Computed values

When ZrIrAs (P31m) is calculated with r2SCAN, the a is 6.601 angstrom and the c is 3.986 angstrom. We ran PET-OMat-S (machine-learned potential) on LaNi2GeSb(110) (P4/nmm) (d_slab = 4.3 Å) and found that its surface energy per unit area is 0.94 J m-2.